Calculated properties

We ran MS1 on Ca2AlNO2 (Cmc21) and found that its ΔH$_f$ is -2.35 eV atom⁻¹.
We ran DFT (LDA) on CsRhTe2 (R-3m) and found that its calculated band gap E$_g$ is 0.54 eV.